Simulation summary

According to SevenNet-l3i5 (machine-learned potential), Sc₂Al₃SiGe (P1̄) (P1̄ ordered phase, 0% dissimilar pairs) has a heat of formation of -0.52 eV/atom.

At the rVV10 level, C₃H₃N₇S₃ (P1̄) shows a heat of formation of 0.26 eV/atom.